[CdF₃(H₂O)₃]⁻(aq), octahedrally coordinated, singlet spin state | B3LYP-D4/C-PCM with 12 explicit outer waters | ⟨d(Cd–F)⟩ 2.274 Å | average Cd–O_w bond distance 2.358 Å | hydrogen-bond number N_HB (donor: solute, acceptor: outer waters) 6 | number of HOH···solute hydrogen bonds from the outer waters 9